{"compound": "InGa3PSb3", "space_group": "Pmm2", "method": "PET-OMat-S (machine-learned potential)", "lowest ω_opt(Γ) (< 0 if imaginary) [cm-1]": 36.99}
{"compound": "H6Na3V", "space_group": "R-3, No. 148", "system": "on the lattice of Na3CrH6", "method": "DFT (PBEsol)", "lowest ω_opt(Γ) (< 0 if imaginary) [cm-1]": -93.54}
{"compound": "InPt2Ta2", "space_group": "I4/mmm, No. 139", "method": "DFT (PBEsol)", "lowest ω_opt(Γ) (< 0 if imaginary) [cm-1]": 64.31}
{"compound": "Al2Bi3Ga2P", "space_group": "P3m1, No. 156", "method": "DFT (PBEsol)", "lowest ω_opt(Γ) (< 0 if imaginary) [cm-1]": 23.31}
{"compound": "HgPb4STe4", "space_group": "R3m, No. 160", "method": "PET-OMAD-S (machine-learned potential)", "lowest ω_opt(Γ) (< 0 if imaginary) [cm-1]": 28.44}
{"compound": "AgAlSe2", "space_group": "R-3m", "method": "DFT (PBEsol)", "lowest ω_opt(Γ) (< 0 if imaginary) [cm-1]": 50.34}
{"compound": "KNa2VO4", "space_group": "I-42m", "system": "at 5 GPa", "method": "HSE06 hybrid DFT", "lowest ω_opt(Γ) (< 0 if imaginary) [cm-1]": 148.9}
{"compound": "iron thiochromite", "space_group": "C2/m, No. 12", "method": "DFT (PBEsol)", "lowest ω_opt(Γ) (< 0 if imaginary) [cm-1]": 121.2}
{"compound": "Al3RuW2", "space_group": "P63/mmc, No. 194", "method": "MACE-MPA-0 (machine-learned potential)", "lowest ω_opt(Γ) (< 0 if imaginary) [cm-1]": 70.90}
{"compound": "L12 Ni3Sn", "method": "PET-MAD-S 1.6 (machine-learned potential)", "lowest ω_opt(Γ) (< 0 if imaginary) [cm-1]": 149.6}
{"compound": "As2B5Sb3", "space_group": "Imm2, No. 44", "method": "PET-OMat-S (machine-learned potential)", "lowest ω_opt(Γ) (< 0 if imaginary) [cm-1]": 103.4}
{"compound": "BePRb", "space_group": "P-6m2, No. 187", "system": "on the lattice of RbBeAs", "method": "r2SCAN meta-GGA", "lowest ω_opt(Γ) (< 0 if imaginary) [cm-1]": 98.94}